First-principles data

With r2SCAN+U, we obtain for CoAl2F9 [C2/m] a mean Co Bader volume of 7.0 Å3, a mean Al Bader volume of 3.0 Å3 and a mean F Bader volume of 14.2 Å3.
Calculations on Co28Ni [I-43m] with r2SCAN+SOC yield a spin-only magnetisation of 1.91 T.
Calculations on MgRuZn [Imma] with DFT (r2SCAN) yield a Ru 4d partial density of states at the Fermi level per eV per Ru atom of 0.76 and a Zn 3d partial density of states at the Fermi level per eV per Zn atom of 0.016.
Calculations on LaMgAuIn [F-43m] with DFT (r2SCAN) yield an unscreened Drude plasma energy of 5.16 eV, a lowest plasmon frequency of 11.93 eV, a negative of the ratio of the real to the imaginary part of the permittivity at 633 nm of 0.74, a solar absorptivity of the opaque material of 36 %, a visible light transmittance of a 10 nm film of 32 % and an average interband ε₂ between 800 and 2500 nm of 32.